First-principles data

When Ge1 Mn1 O4 (Cmmm, #65) is calculated with GGA-PBE (remark: not the ground state), the volume per atom is 9.7 Å³/atom.
We ran SevenNet-0 (machine-learned potential) on Al1 Ga2 In1 O6 (R3, #146) (-2.25% axial strain along [1-100] at fixed cross-section) and found that its total energy per atom referenced to zero strain is 5.531 meV/atom and its σ (uniaxial, tension positive) is -7.667 GPa.
When Co1 Ir2 Ru1 (C2/m, #12) is calculated with MACE-MPA-0 (machine-learned potential), the Hill shear modulus is 191.7 GPa and the VRH-averaged elastic modulus E is 480.6 GPa.
When Mo1 Se2 Te2 W1 (P3m1, #156) (under uniaxial strain of -1.6% in the [1-100] direction) is calculated with HSE, the calculated direct gap E_g,dir is 1.750 eV.
When Li2 Nb1 O6 Ta1 (Fm-3m, #225) (external pressure of 5 GPa) is calculated with r²SCAN, the unit cell dimension a is 7.806 Å, the crystallographic density D_x is 5.359 g/cm³, the mean nearest-neighbour distance is 2.112 Å, the minimum first-shell coordination distance d_min of Li is 2.760 Å, the longest Li–X distance (X = first-shell neighbor) is 2.760 Å and the volume change is -2.255 %.
When Al1 N4 Y3 (R-3m, #166) (in the Y3ScN4 lattice) is calculated with HSE, the calculated direct gap E_g,dir is 2.304 eV.
When Al5 Cu1 (R-3c, #167) (in the MoAl5 lattice) is calculated with GGA-PBEsol, the electronic DOS in a window of about ±0.4 eV centered on the Fermi energy is 0.413 states/eV per atom.
We ran LDA on AlB2N3 (P-6m2) (remark: doubtful: it includes the strain energy of another functional's geometry) and found that its ΔH_f is -0.82 eV/atom.